DFT results

* K₃MnO₃ (space group P2₁/c): r2SCAN density 2.92 g/cm³, energy above competing phases -28 meV/atom, cohesive energy 3.76 eV/atom
* MgBe₂H₆ (space group C2/c): r2SCAN energy of formation -0.1 eV per atom
* TiTaB₂N (011̄2) surface (space group P3m1): PBEsol surface energy 3.0 J/m²
* MgTi₂O₄ (space group Imm2): r2SCAN+U density 4.08 g/cm³, energy above competing phases 117 meV/atom [measured: MgTi2O4 (spinel, Fd-3m): density = 4.05 g/cm³ (pycnometry)]